DFT results

crystal & system & theory & remark & result \\
\hline
an isolated pair of neutral H and Fe atoms & lowest electronic state found, relative to the separate atoms & scalar-relativistic Hartree-Fock & not checked against measurements & interatomic potential at 1.2 Å 1.304 eV; interatomic potential at 1.3 Å 0.074 eV \\
lanthanum–bismuth neutral-atom pair in isolation & lowest electronic state found, relative to the separate atoms & scalar-relativistic ωB97M-V & not checked against measurements; lacks spin-orbit coupling, which matters here & interatomic potential at 1.2 Å 176.2 eV; interatomic potential at 1.3 Å 121.4 eV; interatomic potential at 1.4 Å 84.72 eV; interatomic potential at 1.5 Å 59.39 eV; interatomic potential at 1.6 Å 41.61 eV; interatomic potential at 1.8 Å 19.68 eV \\
fluorine–chromium neutral-atom pair in isolation & lowest electronic state found, relative to the separate atoms & scalar-relativistic PBE0 & not checked against measurements & interatomic potential at 0.4 Å 915.7 eV; interatomic potential at 0.45 Å 652.6 eV; interatomic potential at 0.5 Å 462.9 eV; interatomic potential at 0.6 Å 241.2 eV; interatomic potential at 0.7 Å 133.6 eV; interatomic potential at 0.8 Å 78.67 eV \\
calcium–iridium neutral-atom pair in isolation & lowest electronic state found, relative to the separate atoms & scalar-relativistic Hartree-Fock & not checked against measurements & interatomic potential at 0.7 Å 665.0 eV; interatomic potential at 0.8 Å 390.4 eV; interatomic potential at 0.9 Å 234.2 eV \\
iodine–iridium neutral-atom pair in isolation & lowest electronic state found, relative to the separate atoms & scalar-relativistic MP2 & not checked against measurements; lacks spin-orbit coupling, which matters here & interatomic potential at 2 Å -0.045 eV; interatomic potential at 2.2 Å -2.141 eV \\
carbon–lanthanum neutral-atom pair in isolation & lowest electronic state found, relative to the separate atoms & scalar-relativistic PBE0 & not checked against measurements & interatomic potential at 0.15 Å 10989.1 eV; interatomic potential at 0.2 Å 6297.3 eV; interatomic potential at 0.25 Å 3880.2 eV; interatomic potential at 0.3 Å 2553.2 eV; interatomic potential at 0.35 Å 1774.9 eV; interatomic potential at 0.4 Å 1275.9 eV \\
sulfur–mercury neutral-atom pair in isolation & lowest electronic state found, relative to the separate atoms & scalar-relativistic PBE0 & not checked against measurements & interatomic potential at 2.2 Å -0.441 eV; interatomic potential at 2.4 Å -0.464 eV \\
nitrogen–sodium neutral-atom pair in isolation & lowest electronic state found, relative to the separate atoms & scalar-relativistic LDA & not checked against measurements & interatomic potential at 0.7 Å 70.21 eV; interatomic potential at 0.8 Å 42.78 eV; interatomic potential at 0.9 Å 27.41 eV; interatomic potential at 1 Å 18.28 eV; interatomic potential at 1.1 Å 12.44 eV; interatomic potential at 1.2 Å 8.477 eV \\
an isolated pair of neutral V and Sb atoms & lowest electronic state found, relative to the separate atoms & scalar-relativistic r²SCAN & not checked against measurements; r2SCAN's free V atom has a configuration that isn't the lowest in CCSD(T) & interatomic potential at 1.6 Å 12.62 eV; interatomic potential at 1.8 Å 4.354 eV; interatomic potential at 2 Å 0.217 eV; interatomic potential at 2.2 Å -1.484 eV; interatomic potential at 2.4 Å -2.050 eV \\
rhodium–iridium neutral-atom pair in isolation & lowest electronic state found, relative to the separate atoms & scalar-relativistic r²SCAN & not checked against measurements & interatomic potential at 0.9 Å 408.2 eV; interatomic potential at 1 Å 244.2 eV \\
indium–gold neutral-atom pair in isolation & lowest electronic state found, relative to the separate atoms & scalar-relativistic LDA & not checked against measurements & interatomic potential at 0.4 Å 8444.8 eV; interatomic potential at 0.45 Å 5881.5 eV; interatomic potential at 0.5 Å 4234.6 eV; interatomic potential at 0.6 Å 2352.8 eV; interatomic potential at 0.7 Å 1354.4 eV; interatomic potential at 0.8 Å 800.6 eV \\
chlorine–chromium neutral-atom pair in isolation & lowest electronic state found, relative to the separate atoms & scalar-relativistic LDA & not checked against measurements & interatomic potential at 1.8 Å -3.175 eV; interatomic potential at 2 Å -4.355 eV \\
yttrium–thallium neutral-atom pair in isolation & lowest electronic state found, relative to the separate atoms & scalar-relativistic CCSD(T) & not checked against measurements; lacks spin-orbit coupling, which matters here & interatomic potential at 1.1 Å 180.9 eV; interatomic potential at 1.2 Å 120.6 eV; interatomic potential at 1.3 Å 81.94 eV; interatomic potential at 1.4 Å 56.41 eV; interatomic potential at 1.5 Å 39.08 eV; interatomic potential at 1.6 Å 27.17 eV \\
sodium–ruthenium neutral-atom pair in isolation & lowest electronic state found, relative to the separate atoms & scalar-relativistic ωB97M-V & not checked against measurements & interatomic potential at 1.8 Å 2.375 eV; interatomic potential at 2 Å 0.488 eV; interatomic potential at 2.2 Å -0.485 eV; interatomic potential at 2.4 Å -0.971 eV \\
ruthenium–palladium neutral-atom pair in isolation & lowest electronic state found, relative to the separate atoms & scalar-relativistic PBE0 & not checked against measurements & interatomic potential at 0.35 Å 8097.7 eV; interatomic potential at 0.4 Å 5550.8 eV; interatomic potential at 0.45 Å 3943.7 eV; interatomic potential at 0.5 Å 2900.6 eV; interatomic potential at 0.6 Å 1655.4 eV; interatomic potential at 0.7 Å 961.7 eV \\
molybdenum–lutetium neutral-atom pair in isolation & lowest electronic state found, relative to the separate atoms & scalar-relativistic ωB97M-V & not checked against measurements & interatomic potential at 0.35 Å 10001.1 eV; interatomic potential at 0.4 Å 6847.2 eV; interatomic potential at 0.45 Å 4803.3 eV; interatomic potential at 0.5 Å 3382.6 eV; interatomic potential at 0.6 Å 1761.9 eV; interatomic potential at 0.7 Å 994.8 eV \\